First-principles data

[GFN1-xTB (tight binding)] zinc-blende SiGe in F-43m: computed band-gap energy = 0.3 eV; vs measured: Si0.5Ge0.5 (alloy, amorphous): optical gap = 1.43 eV (film, hydrogenated a-Si,Ge:H, about 50 at.% Ge, magnetron sputtered, Tauc plot)
[SCAN] tetragonal LiLaOS in P4/nmm: computed band-gap energy = 3.7 eV